intragranular diffusion of Ru in bulk Ir | r2SCAN (remark: this method missed its lab check; not relaxed in its magnetic state) | energy of substitutional Ru paired with an Ir-site vacancy, relative to the lowest-energy Ru state there 1.66 eV